monoclinic HfO2 [P21/c], Fe on Hf's site, charge -2, spin 2, about C1 symmetry, nucleus: O with 2 Hf at 1.99 to 2.01 Å and 1 Fe at 2.15 Å, 2.15 Å from the atom with the most spin | HSE06 | atomic p spin population ρ_p (PAW sphere) 0.034 electrons
α-quartz silicon dioxide, Si monovacancy, charge -3, spin 1/2, about C1 symmetry, nucleus: O with 2 Si at 1.59 to 1.65 Å, 4.97 Å from the atom with the most spin | HSE06 (remark: HSE06, which gave the structure, may spread the hole too far) | atomic p spin population ρ_p (PAW sphere) 0.009 electrons